Computed values

Q: What does optB86b-vdW on r2SCAN geometries give for Fe dissolved in VN (P6̄m2) (element-rich limits at μi = μi(pure element) or where a vacancy formation energy reaches zero, other compounds neglected) (remark: the same calculation in r2SCAN missed its lab check; this route is in doubt)?
A: The equilibrium activation energy for diffusion by the N vacancy mechanism, relative to its most stable site (V-rich limit) is 5.31 eV and the N-rich equilibrium activation enthalpy of diffusion via V_N, with its most stable site as the zero of energy is 13.51 eV.